Calculated properties

V_Al near the Al0.25Ga0.75N/GaN(0001) interface, with the Al0.25Ga0.75N pseudomorphic, 3.5 Å into Al0.25Ga0.75N from interface 2, the N-polarity (000-1) surface of GaN adjoining Al0.25Ga0.75N, 4 N first neighbours / HSE06 (remark: one site in one model; this method missed its lab check) / vertical level above valence band of GaN (charge -1 to -2) 2.35 eV / relaxation energy after the vertical transition (charge -1 to -2) 0.59 eV / vertical level above valence band of GaN (charge -2 to -1) 1.25 eV / relaxation energy after the vertical transition (charge -2 to -1) 0.51 eV / mass-weighted displacement ΔQ between the charge states (-1/-2) 1.7 amu^½ Å
Ga on Si's site near the interface of Si3N4 on the polar faces of GaN, 0.8 Å into the amorphous Si3N4 from interface 2, the N face, (000-1), of GaN against Si3N4, at a site bonded to 4 N / HSE06 (remark: one site in one model; the glass itself may hold the carrier; this method missed its lab check) / vertical level above valence band of GaN (charge 0 to -1) 1.76 eV / relaxation energy after the vertical transition (charge 0 to -1) 0.94 eV / mass-weighted displacement ΔQ between the charge states (0/-1) 2.1 amu^½ Å